Crystal & Case & Method & Remark & Vacuum-level difference ΔE_vac between the two sides (absolute value) [eV] \\
\hline
freestanding Hf₀.₅Zr₀.₅O₂ membrane with (010) faces and 6 cation layers, derived from the antipolar orthorhombic Pbca polymorph & bare slab biaxially strained by +3%, Hf and Zr on alternating cation planes, indices based on a 10.0 × 5.2 × 5.1 Å unit cell & r2SCAN on r2SCAN+rVV10 geometries & not checked against measurements; it may have no barrier to the lower form; only metastable & 0.04 \\